Sr₂OIBr (Ima2)
functional: DFT-PBEsol
V/N: 28.8 Å^3/atom

Al₄GaInP₂Sb₄ (Cm)
functional: DFT-HSE06
V/N: 26.9 Å^3/atom

RbK3I4Br2Cl2 (P1)
functional: DFT-PBEsol
V/N: 39.2 Å^3/atom

CoIr3Sb4Se4 (R3)
functional: BLYP+U
V/N: 21.6 Å^3/atom